DFT results

formula & space group & case & method & result \\
\hline
hafnium tantalum silicide Hf$_2$TaSi$_2$ & P4/mbm & wavelength: 633, thickness: 10 & GGA-PBEsol & b* color value (+ yellow, − blue) 2; C* 2; integrated solar absorptance A$_{sol}$ of an optically flat surface 46 %; light transmittance τ$_v$ of a layer of thickness 10 nm under daylight illumination 26 %; energy width of the hyperbolic regime 0.00 eV; reflectivity difference ΔR between polarisations at λ = 633 nm 8 points \\
CsNa2MgP & P4/nmm & - & r2SCAN+rVV10 & total magnetic moment per atom 0.00 μB per atom \\